First-principles data

According to SCAN, the (110) surface of ScInN2 (space group No. 123) (11.4 Å film) (remark: doubtful: it includes the strain energy of another functional's geometry) has a surface energy per unit area of 1.07 J/m2.
According to WC, the (110) surface of Ru2PtNi (space group No. 99) (5.7 Å film) (remark: doubtful: it includes the strain energy of another functional's geometry) has a surface energy per unit area of 2.86 J/m2.
At the PET-OMat-S (machine-learned potential) level, the (010) surface of orthorhombic PtSi (space group Pnma) (3.6 Å film) shows a surface energy per unit area of 1.07 J/m2.
According to EAM (force field), the (110) surface of CoNi2Cu (space group P4mm) (3.5 Å film) has a surface energy per unit area of 1.87 J/m2.
According to PET-MAD-S 1.6 (machine-learned potential), the (010) surface of ScAl2In3N6 (space group No. 12) (14.1 Å film) has a surface energy per unit area of 2.36 J/m2.
According to PET-OMat-S (machine-learned potential), the (001) surface of C11b NbSi2 (16.3 Å film) has a surface energy per unit area of 1.77 J/m2.
At the SevenNet-l3i5 (machine-learned potential) level, the (10-10) surface of PdAuSn2 (space group P-3m1) (3.7 Å film) shows a surface energy per unit area of 0.45 J/m2.
According to r2SCAN meta-GGA, the (001) surface of C54 TiSi2 (space group Fddd) (8.5 Å film) (remark: doubtful: it includes the strain energy of another functional's geometry) has a surface energy per unit area of 2.01 J/m2.
At the MACE-MPA-0 (machine-learned potential) level, the (11-20) surface of CoPd (space group No. 187) (9.3 Å film) shows a surface energy per unit area of 1.61 J/m2.
At the optB88-vdW level, the (100) surface of Ga2Ta3 (space group No. 127) (3.4 Å film) (remark: doubtful: it includes the strain energy of another functional's geometry) shows a surface energy per unit area of 2.60 J/m2.
According to r2SCAN+rVV10, the (110) surface of Heusler VMn2Al (6.2 Å film) (remark: doubtful: it includes the strain energy of another functional's geometry) has a surface energy per unit area of 2.21 J/m2.
According to PET-MAD-S 1.6+D3(BJ) (machine-learned potential), the (010) surface of NaBiS2 (space group No. 43) (8.7 Å film) has a surface energy per unit area of 0.45 J/m2.